DFT results

Task: estimate the DFT (PBEsol) result for B diffusion along the coincidence interface of W(110) with N-terminated TiN(111) (matched at 14:13 surface cells, rotated by 0.8°, TiN strained by 0.8% and -2.2%) (remark: the same calculation in r2SCAN missed its lab check; an idealized interface).
Answer: segregation energy from the W lattice interior, most stable bulk site as reference (negative = stable segregation) -1.93 eV